First-principles data

Within r2SCAN+rVV10, ordered Hg<sub>0.25</sub>Zn<sub>3.75</sub>Ga<sub>0.5</sub>Al<sub>0.5</sub>S<sub>4</sub>Cl<sub>3</sub> (P-4) is found to have a theoretical density of 3.69 g/cm3, a decomposition energy ΔE<sub>d</sub> (compound minus competing phases) of 25 meV per atom and a cohesive energy of the solid of 3.32 eV/atom.

Within r²SCAN, CoGa<sub>3</sub>(BO<sub>3</sub>)<sub>4</sub> (P-1) is found to have an E<sub>form</sub> of -2.22 eV/atom.